DFT results

formula  symmetry  method  incompressibility [GPa]
MnCoNiSi  F-43m, #216  r²SCAN  193